5-layer stack of BN in Ab Bc Ca Bc Ca stacking, bottom-up stacking notation, uppercase anions
functional: r2SCAN+rVV10
lattice const. (fixed to the 1L value): 2.498 Å
electrostatic potential of the top vacuum region relative to the bottom one: 239.8 mV
2D sheet polarization normal to the plane (positive toward the top): 2.123 pC/m